Calculated properties

KRh₂As₂ (#139), spin-orbit: if heavy | r2SCAN meta-GGA | r2SCAN square-wire resistivity ρ (w = 8 nm, T = 300 K, any SOC correction included): 32.9 μΩ-cm